DFT results

Crystal & System & Functional & Remark & Core-level Pt 4f7/2 binding energy (from the Fermi level, calibrated to one measured line) [eV] & Core-level Pt 4f7/2 binding-energy shift (relative to the substrate's own line) [eV] & Initial-state part of the Pt 4f7/2 shift (relative to the substrate's own line) [eV] & Final-state (screening) part of the Pt 4f7/2 shift (relative to the substrate's own line) [eV] \\
\hline
bare Pt(111) & surface Pt atom (bonded to 9 Pt, and to C of the adsorbate; 0.2 Å above the adsorbate-free surface's top heavy atom; one of 2 alike) beside reacted AlMe3 (split into CH3Al (on Pt) and 2 × CH3 (on Pt)), coverage 0.94 per nm² & r2SCAN ΔSCF on r2SCAN+rVV10 geometries & its lab check passed, but had no case like this; other products may be lower & 71.54 & 0.48 & 0.01 & 0.47 \\